Simulation summary

ZrCu2Ga (space group P63/mmc)
functional: r²SCAN
bulk resistivity at room temperature: 37 uOhm cm

NbRuSi2 (space group P4/nmm)
functional: GGA-PBEsol
B0: 174 GPa

Cs2K2BeAs2 (space group R-3m)
functional: TM
formation enthalpy: -0.4 eV atom⁻¹

MnAlTe (space group F-43m)
functional: HSE
remark: not the ground state
computed band gap: 0.0 eV

Tl4Bi (space group P-3m1)
functional: r²SCAN
remark: without LO-TO splitting
highest phonon wavenumber at q = 0 (without LO–TO splitting): 75 1/cm

NbNi4Ga (space group C2/m), -1% biaxial strain in the (010) plane
functional: r²SCAN
remark: without LO-TO splitting
highest phonon wavenumber at q = 0 (without LO–TO splitting): 313 1/cm

ScAgTe2 (space group R3m)
functional: GGA-PBEsol
remark: doubtful: the gap is so narrow that the bands may be crossed or inverted
computed band gap: 0.1 eV

WNi3In2 (space group P4/mmm)
functional: GGA-PBEsol
lowest zone-centre optic mode frequency (negative when imaginary): 80.19 1/cm

Co2FeGa (space group P4/mmm)
functional: HSE
lowest zone-centre optic mode frequency (negative when imaginary): 148.5 1/cm

KInSTe (space group Cc)
functional: sX-LDA
computed band gap: 2.2 eV

HfZrSn2Se8 (space group I-4m2)
functional: HSE
computed band gap: 0.8 eV

PtS (space group P42/mmc)
functional: r²SCAN
lowest zone-centre optic mode frequency (negative when imaginary): 108.1 1/cm
directionally averaged lattice thermal conductivity κL at 300 K: 71.27 W/m-K
κph(300 K) perpendicular to the c axis: 71.85 W/m-K
lattice contribution to the c-axis thermal conductivity at 300 K: 70.09 W/m-K
isotopically pure lattice thermal conductivity κ_pure at 300 K, averaged over x, y and z: 74.90 W/m-K

La2NiSb (space group Amm2)
functional: MACE-MPA-0 (machine-learned potential)
lowest zone-centre optic mode frequency (negative when imaginary): 65.80 1/cm

Sc2HfO (space group P6_3/mmc)
functional: GGA-PBEsol
lowest zone-centre optic mode frequency (negative when imaginary): 41.98 1/cm
phonon contribution to the basal-plane electrical resistivity at 300 K: 73.11 uOhm cm
c-axis ρe-ph at 300 K: 39.74 uOhm cm
electron-phonon mass enhancement parameter λ: 0.465
electron MFP at 300 K: 3.186 nm

K2NaAs (space group F-43m)
functional: HSE
computed band gap: 1.3 eV

Ba2ScO3F (space group P4/nmm), -1.6% uniaxial strain along [001]
functional: r²SCAN
E(ε) − E(0): 1.454 meV atom⁻¹
stress along the uniaxial loading direction (positive for tension): -1.776 GPa